Simulation summary

formula	system	method	remark	lg(A/s⁻¹) for desorption of the undissociated molecule, T = 250 °C	log10 of the rate coefficient for molecular desorption in s⁻¹ at 150 °C	log10 of the rate coefficient for molecular desorption in s⁻¹ at 250 °C	log10 of the rate coefficient for molecular desorption in s⁻¹ at 350 °C	log10 of the rate coefficient for molecular desorption in s⁻¹ at 450 °C
non-crystalline SiO₂ with 4.1 surface OH groups per square nanometer	H2 adsorbed on a full inhibitor layer of HCOOH (bound by HCOOH + OH* → CHO2* + H2O; 4.1 per nm²), 1.45 nm² periodic slab model	transition-state theory on r2SCAN+rVV10	this method missed its lab check on layers' densities and losses; one patch of a glass that a learned potential made; the slab has a lower form	12.7	12.9	12.9	12.8	12.8